DFT results

When tetragonal ZnNiGe [I4/mmm, no. 139] is calculated with DFT (r2SCAN), the spectral reflectance R(λ) at 450 nm is 46 %, the spectral reflectance R(λ) at 550 nm is 54 %, the spectral reflectance R(λ) at 633 nm is 66 % and the spectral reflectance R(λ) at 650 nm is 64 %.
We ran DFT (r2SCAN) on trigonal RhLaTe [P3m1, no. 156] and found that its spectral reflectance R(λ) at 450 nm is 37 %, its spectral reflectance R(λ) at 550 nm is 42 %, its spectral reflectance R(λ) at 633 nm is 47 % and its spectral reflectance R(λ) at 650 nm is 49 %.
When tetragonal Pd₄ScSr₂Sb₃ [P4̄m2, no. 115] is calculated with DFT (r2SCAN), the spectral reflectance R(λ) at 450 nm is 39 %, the spectral reflectance R(λ) at 550 nm is 42 %, the spectral reflectance R(λ) at 633 nm is 45 % and the spectral reflectance R(λ) at 650 nm is 45 %.
We ran DFT (r2SCAN) on monoclinic Rh₂SiSb [P2₁/m, no. 11] and found that its spectral reflectance R(λ) at 450 nm is 49 %, its spectral reflectance R(λ) at 550 nm is 52 %, its spectral reflectance R(λ) at 633 nm is 50 % and its spectral reflectance R(λ) at 650 nm is 49 %.
When orthorhombic VTiAs [Pnma, no. 62] is calculated with DFT (r2SCAN), the spectral reflectance R(λ) at 450 nm is 52 %, the spectral reflectance R(λ) at 550 nm is 53 %, the spectral reflectance R(λ) at 633 nm is 56 % and the spectral reflectance R(λ) at 650 nm is 56 %.
When Mg2NiPdAs2 [Ibam] is calculated with DFT (r2SCAN), the spectral reflectance R(λ) at 450 nm is 36 %, the spectral reflectance R(λ) at 550 nm is 31 %, the spectral reflectance R(λ) at 633 nm is 21 % and the spectral reflectance R(λ) at 650 nm is 19 %.
We ran DFT (r2SCAN) on hP16-WB₃ and found that its spectral reflectance R(λ) at 450 nm is 43 %, its spectral reflectance R(λ) at 550 nm is 44 %, its spectral reflectance R(λ) at 633 nm is 50 % and its spectral reflectance R(λ) at 650 nm is 51 %.
We ran DFT (r2SCAN) on rhombohedral Ag₃SrS₃ [R3̄, no. 148] and found that its spectral reflectance R(λ) at 450 nm is 17 %, its spectral reflectance R(λ) at 550 nm is 12 %, its spectral reflectance R(λ) at 633 nm is 8 % and its spectral reflectance R(λ) at 650 nm is 8 %.
When orthorhombic Sn₃ZnBa₂ [Pmm2, no. 25] is calculated with DFT (r2SCAN), the spectral reflectance R(λ) at 450 nm is 41 %, the spectral reflectance R(λ) at 550 nm is 47 %, the spectral reflectance R(λ) at 633 nm is 44 % and the spectral reflectance R(λ) at 650 nm is 43 %.
When monoclinic Ta₅TiC₄ [C2/m, no. 12] is calculated with DFT (r2SCAN), the spectral reflectance R(λ) at 450 nm is 47 %, the spectral reflectance R(λ) at 550 nm is 49 %, the spectral reflectance R(λ) at 633 nm is 51 % and the spectral reflectance R(λ) at 650 nm is 51 %.
When Nb2V3P2 [C2/m] is calculated with DFT (r2SCAN), the spectral reflectance R(λ) at 450 nm is 52 %, the spectral reflectance R(λ) at 550 nm is 53 %, the spectral reflectance R(λ) at 633 nm is 57 % and the spectral reflectance R(λ) at 650 nm is 58 %.
When W5NiIr6 [Immm] is calculated with DFT (r2SCAN), the spectral reflectance R(λ) at 450 nm is 60 %, the spectral reflectance R(λ) at 550 nm is 62 %, the spectral reflectance R(λ) at 633 nm is 63 % and the spectral reflectance R(λ) at 650 nm is 64 %.
We ran DFT (r2SCAN) on rhombohedral Au₄AgMg₂Y [R3̄m, no. 166] and found that its spectral reflectance R(λ) at 450 nm is 57 %, its spectral reflectance R(λ) at 550 nm is 64 %, its spectral reflectance R(λ) at 633 nm is 73 % and its spectral reflectance R(λ) at 650 nm is 74 %.
When orthorhombic Zn₃CuBa [Cmcm, no. 63] is calculated with DFT (r2SCAN), the spectral reflectance R(λ) at 450 nm is 60 %, the spectral reflectance R(λ) at 550 nm is 61 %, the spectral reflectance R(λ) at 633 nm is 64 % and the spectral reflectance R(λ) at 650 nm is 65 %.
We ran DFT (r2SCAN) on monoclinic GaY₄TeS₂ [P2/m, no. 10] and found that its spectral reflectance R(λ) at 450 nm is 31 %, its spectral reflectance R(λ) at 550 nm is 36 %, its spectral reflectance R(λ) at 633 nm is 41 % and its spectral reflectance R(λ) at 650 nm is 42 %.
When ZrTiIr2 [P4/mmm] is calculated with DFT (r2SCAN), the spectral reflectance R(λ) at 450 nm is 54 %, the spectral reflectance R(λ) at 550 nm is 57 %, the spectral reflectance R(λ) at 633 nm is 56 % and the spectral reflectance R(λ) at 650 nm is 55 %.